Calculated properties

Formula  Space group  System  Functional  Remark  Result
rhombohedral COZr2  R-3m  -  r2SCAN+rVV10  -  average volume per atom 12.6 Å³ per atom
rhombohedral MgSe2Zn  R3m  (0001)-plane biaxial strain: -3%  PET-OMat-S (machine-learned potential)  -  elastic strain energy 14.42 meV/atom; average in-plane stress (tensile positive) -3.150 GPa
orthorhombic Cu3Li  Pmm2  -  AM05  doubtful  average band velocity magnitude at EF 7.957 10⁵ m/s
tetragonal Al3MoRh2  P4/mmm  -  DFT-PBEsol  -  heat of formation -0.71 eV per atom
rhombohedral Ta2W5  R-3m  -  PET-MAD-S 1.6 (machine-learned potential)  -  compression modulus 206 GPa
tetragonal Se2Te3Zn5  I-4m2  -  DFT-HSE06  -  elastic stiffness coefficient c13 41.38 GPa; elastic stiffness coefficient c33 73.35 GPa; elastic stiffness coefficient c44 34.22 GPa; νH 0.289; speed of sound (longitudinal, polycrystalline) 4.010 km s⁻¹; polycrystalline shear wave velocity 2.183 km s⁻¹
Sn4Ge7Si  P3m1  -3% biaxial strain in the (0001) plane  DFT-HSE06  -  D(E) averaged from about 0.4 eV below to about 0.4 eV above EF 0.132 states/eV per atom; average in-plane stress (tensile positive) -4.184 GPa
monoclinic Ca3Nb2O8  C2/m  -  r2SCAN+D3(BJ)-ATM  -  average electron effective mass 1.81 mₑ